- P at the Σ7 (0001) twist grain boundary in hcp Ru, substituting for Ru, 0.75 solute atoms per nm²: r2SCAN meta-GGA minimum P-Ru distance 2.29 Å, Bader charge of the P solute -0.27 e, expansion normal to the boundary relative to the clean boundary -0.01 Å